Calculated properties

Formula; Case; Theory; Remark; Core-level Ga 2p binding-energy shift (relative to its element's mean in the defect-free film) [eV]
amorphous In-Ga-Zn-O (In:Ga:Zn = 1:4:1); "Ga atom (neighbours O at 1.85, 1.87, 1.90 and 1.90 Å; nearest metal Ga at 3.08 Å), defect-free, quenched sample 5"; LAK ΔSCF on r2SCAN geometries; "not checked against measurements; a learned potential made the glass"; 0.29